rev-vdW-DF2 predicts that acetic acid adsorbed on bare TiN(100) (coverage 0.86 per nm², intact) has a d_min(O_ads-Ti_surf) of 2.19 angstrom. PBEsol on HSE06 geometries gives C_N–V_N in β-Si₃N₄ (charge +1, spin 1/2, on the N site with 3 Si at a mean 1.74 Å and the N site with 3 Si at a mean 1.74 Å, about C1 symmetry, nucleus: Si with 4 N at 1.72 to 1.75 Å, 4.47 Å from the atom with the most spin) (remark: this charge is never the stable one) an integrated spin magnetization in the atom's Voronoi volume of 0.003 electrons. r2SCAN+rVV10 predicts that the reaction [C2H2N3]* + Mo(CO)6 → [C2H2N3]Mo(CO)5* + CO at a full inhibitor layer of 1,2,4-triazole (bound by triazole + OH* → C2H2N3* + H2O; 2.7 per nm²), less one molecule per cell, on a-Al₂O₃ with an OH site density of 7.2 sites/nm² (surface cell area 1.11 nm²) (remark: not checked against measurements; one patch of a glass that a learned potential made; the separated products may be too high; the slab has a lower form) has a reaction energy to the fully separated products, referenced to the separated reactants of 0.17 eV. r2SCAN-D4//ωB97X-D3(BJ) predicts that the reaction SiHF₂I(g) + e⁻ → SiHFI⁻(g) + F(g) (remark: not checked against measurements) has a thermochemical threshold at 0 K of 4.32 eV. r2SCAN gives orthorhombic antipolar ZrO₂ (space group No. 61, Pbca) containing antimony on 12.5% of its cation sites and charge-balancing oxygen vacancies on 3.12% of its O sites (zero external stress, random alloy modelled by one Zr₂₈Sb₄O₆₂ SQS) (remark: not checked against measurements) a shortest edge length of the pseudo-cubic unit cell of 5.097 angstrom, an intermediate edge length of the pseudocubic cell of 5.152 angstrom and a longest pseudocubic axis of 5.283 angstrom. r2SCAN+rVV10 predicts that the band of the symmetric Hf-N stretch of N bonded to two C and Hf (mixed with the rock of CH3 bonded to C; skeletal bend at N bonded to two C and Hf; one mode per cell) at the reacting site after the step Hf(NEtMe)4 → Hf(NEtMe)3* + NEtMe* on bare α-quartz SiO2(0001), closed by siloxane bridges (1.4 nm² surface cell) (remark: the product may have lower forms) has a mean length of the bonds involved in the stretch of 2.032 angstrom, a longitudinal interatomic force constant (Cartesian IFC) of the bond of 18.6 eV/Å² and a weight of the assigned motion in the band of 26 %. RPBE predicts that a 6-atom Au cluster on Pt(111) (lowest form found, unreacted with the surface) (remark: the same calculation in r2SCAN+rVV10 missed its lab check; a larger cell may hold a lower, longer shape) has a −E_form per atom of the adsorbed cluster, relative to isolated adatoms (positive = stable) of 0.14 eV, a dissociation energy for loss of one atom as an isolated adatom of 0.26 eV, an energy per atom above the bulk-metal reference of 0.00 eV, a binding energy per atom relative to free atoms (positive = bound) of 2.45 eV, an energy required to break up into separate 4- and 2-atom clusters on the surface of 0.43 eV and an energy required to break up into separate 3- and 3-atom clusters on the surface of 0.47 eV. LC-ωPBE-D3(BJ)/SMD//B3LYP-D4 gives the aqueous cleavage of the Zr-O bond of Zr(OH)3-OZr(OH)3 (a cluster model of ZrO2) by HO2⁻ (keeping its O-O bond) (3 further explicit waters, etchant at 1 mol/L, a path on which the metal first binds the new group) (remark: this method missed its lab check; includes the metal's uptake of water; the metal may hold too few waters; forms with a further bridge, which can be much lower, were left out) a free energy of the pre-reaction complex with respect to the isolated reactants at 25 °C of -65.1 kJ/mol, a G(first intermediate) − G(separated reactants) at 25 °C (intermediate with the bond intact and a new non-water group on the metal) of -77.6 kJ/mol, a Gibbs free energy of the second transition state (H transfer) relative to the separated reactants at 25 °C of -76.2 kJ/mol, a Gibbs free energy of the second intermediate (bond intact, new non-water ligand on the metal) relative to the separated reactants at 25 °C of -89.4 kJ/mol, a third transition-state free energy at 25 °C for zirconium–oxygen bond formation with hydrogen transfer, referenced to infinitely separated reactants of -70.4 kJ/mol and a Gibbs free energy of the third intermediate (bond intact, new non-water ligand on the metal) relative to the separated reactants at 25 °C of -101.8 kJ/mol. LAK on r2SCAN geometries gives an O atom (bonded to 2 In and 1 Ga; 3.91 Å from the defect) at interstitial H (charge -1; as a hydroxyl; nearest metals Ga at 2.5 Å, In at 2.6 Å, Ga at 2.7 Å, In at 2.7 Å and In at 3.5 Å) in a-InGaO (In:Ga = 1:2) (remark: such values missed their lab check; a learned potential made the glass; metals trap two of the electrons, and in HSE06 such forms are almost never as stable as charge +1; includes a lasting rearrangement of the glass) a C_Q (e²qQ/h) of ¹⁷O of 6.45 MHz. harmonic transition-state theory on r2SCAN+rVV10//rev-vdW-DF2 gives the reaction Al(CH3CH(CH2)CH3)2(iPr-amd)* → Al(CH3CH(CH2)CH3)(iPr-amd)* + CH3CH(CH2)CH3* on Al-terminated θ-CuAl2(001) (iPr-amd: N,N'-diisopropylacetamidinate) (remark: the same calculation in rev-vdW-DF2 missed its lab check on barriers) a log10 of the forward rate constant in s⁻¹ at 200 °C of 1.4, a log10 of the forward rate constant in s⁻¹ at 300 °C of 3.1, a log10 of the forward rate constant in s⁻¹ at 400 °C of 4.3, a base-10 logarithm of the per-site reverse rate constant in s⁻¹ at 300 °C and unit coverages of 0.7 and a log10 of the reaction probability per gas-surface collision at 300 °C of -6.6. r2SCAN with semicore states gives a Ga atom (bonded to 4 O at 1.80 to 1.85 Å) (the lower in coupling of 2 such) in Ga₂O₃ (amorphous) (pristine, quenched model 4) (remark: such values missed their lab check; a learned potential made the glass) a ⁷¹Ga quadrupole coupling constant (C_Q) of -7.5 MHz. optB88-vdW//rev-vdW-DF2 predicts that the reaction 1/2 [RuF5]2(g) + 5 Al(CH3)3(g) → Ru(s) + 5 Al(CH3)2F(g) + 5 CH3(g) (remark: this method missed its lab check, putting depositions too far uphill) has an electronic energy of reaction of -1.79 eV, a ΔG at 200 °C with each gas at 1 bar of -5.41 eV, a ΔG at 300 °C with each gas at 1 bar of -6.08 eV and a ΔG at 400 °C with each gas at 1 bar of -6.73 eV. RPBE on r2SCAN geometries predicts that an Al_Si center in hexagonal Ti₅Si₃ [P6₃/mcm, No. 193] (remark: not checked against measurements) has a dissolution energy of Al with elemental bulk Al and Si as reference states of 1.29 eV. r2SCAN predicts that an O atom (bonded to 1 In, 1 Ga and 1 Zn; 3.09 Å from the defect) at an O vacancy holding one H (charge +1; as H on metal; the missing O was bonded to 2 In, 1 Ga and 1 Zn; nearest metals Ga at 1.8 Å, Zn at 2.0 Å, In at 2.5 Å, In at 3.1 Å and In at 3.7 Å) in low-density a-InGaZnO₄ model with ρ = 5.24 g·cm⁻³ (remark: not checked against measurements; a learned potential made the glass; without the cell's charged background, about 0.2 eV higher per unit of positive charge; with the core hole its sign may differ) has an initial-state O 1s binding energy relative to the average for oxygen in the defect-free film of 0.11 eV and a change in the atom's initial-state O 1s binding energy on introducing the defect of -0.15 eV. r2SCAN predicts that a Zn atom (bonded to 4 O; to 5 O without the defect; 3.93 Å from the defect) at an O vacancy (charge 0; the missing O was bonded to 1 In and 2 Ga; nearest metals Ga at 1.6 Å, Ga at 1.6 Å, In at 2.7 Å, Ga at 3.2 Å and Zn at 3.3 Å) in non-crystalline In–Ga–Zn oxide with [In]:[Ga]:[Zn] = 2:1:2 (remark: such values missed their lab check; a learned potential made the glass) has a QCC C_Q for Zn-67 of -15.5 MHz and a ηQ of 0.20. PBEsol predicts that wurtzite AlN alloyed with In at 16.7% of the cation sites ((0001) epitaxial film, +2% biaxial strain, alloy modeled by one Al₄₀In₈N₄₈ SQS) (remark: not checked against measurements) has an a of 3.242 angstrom and a lattice constant c of 5.047 angstrom. DD-RSH-CAM gives a Ru_Ba center in tetragonal perovskite BaTiO₃ (remark: the perfect host is probably unstable at 0 K; less sure for a partly filled d or f shell) a (2+/5+) thermodynamic transition level above the valence band edge of 1.49 eV, a (2+/5+) thermodynamic transition level below the conduction band edge of 2.86 eV, a (−/0) thermodynamic transition level above the valence band edge of 3.43 eV and a (−/0) thermodynamic transition level below the conduction band edge of 0.93 eV. harmonic transition-state theory on RPBE//rev-vdW-DF2 predicts that the reaction HMe-amd* → Me-amd* + H* on Al-terminated RuAl(100) (HMe-amd: N,N'-dimethylacetamidine, Me-amd: N,N'-dimethylacetamidinate) has a log10 of the forward rate constant in s⁻¹ at 200 °C of 8.0, a log10 of the forward rate constant in s⁻¹ at 300 °C of 9.1, a log10 of the forward rate constant in s⁻¹ at 400 °C of 9.9, a base-10 logarithm of the per-site reverse rate constant in s⁻¹ at 300 °C and unit coverages of -2.0 and a log10 of the reaction probability per gas-surface collision at 300 °C of -5.2. PBEsol gives wurtzite Al0.75Sc0.25N with Hf on 6.25% of the cation sites and compensating vacancies on 2.08% of the cation sites ((0001) film at -3% biaxial strain, one quasi-random Al32Sc12Hf3N48 cell) (remark: the same calculation in r2SCAN+rVV10 missed its lab check) an ε∞,⊥ of 5.42 and an ε∞ (E ∥ c) of 5.74. optB88-vdW//rev-vdW-DF2 gives NH adlayer on the Si-terminated NiSi₂ (111) facet (supercell area of 1.15 nm²) (remark: not checked against measurements; the surface itself rearranges; at best metastable in rev-vdW-DF2; lies above a mixture of thinner and denser layers in rev-vdW-DF2) an E_f per adsorbate at 11.3 nm⁻² (average, referenced to NH₃(g) and H₂(g)) of 0.11 eV. rev-vdW-DF2 gives adsorbed cyclo-CCCHCHCHCH on the (321) surface of molybdenum a d_min(C–Mo), adsorbate C to surface Mo of 2.18 angstrom and a length of the longest C-C bond within the adsorbed species of 1.48 angstrom. r2SCAN+rVV10 gives Zn-doped polar orthorhombic ZrO₂ (Pca2₁) with Zn on 3.12% of cation sites and charge-compensating vacancies on 1.56% of O sites ((001) epitaxial film, -2% biaxial strain, alloy modeled by one Zr₃₁ZnO₆₃ SQS) an effective coordination number of Zn of 5.1, a mean Zn bond length of 2.087 angstrom, an effective coordination number of Zr of 6.7, a mean Zr bond length of 2.128 angstrom, an effective coordination number of O of 3.4 and a mean O bond length of 2.125 angstrom. r2SCAN gives cubic BAs [F-43m, No. 216] (under uniaxial tension along [110], all other stress components relaxed) a lowest phonon frequency at 20% tensile strain (small-supercell wavevectors, translational modes excluded, negative if imaginary) of 4.06 THz. r2SCAN-D4//ωB97X-D3(BJ) predicts that the gas-phase dissociative electron attachment e⁻ + ZrF(NMe2) → ZrF + NMe2⁻ (remark: not checked against measurements; a ground state's spin is unsure) has a thermochemical threshold at 0 K of 3.45 eV.